Simulation summary

DFT (r2SCAN) gives the Cr_W defect in orthorhombic ditungsten carbide (1 in 16) a density of electronic states g(E) within roughly 0.4 eV on either side of the Fermi level of 0.500 states/eV per atom. MS1 predicts that the AuGe2Zr2(100) surface in P4/mbm (13.6 Å film) has an electron work function of 3.48 eV.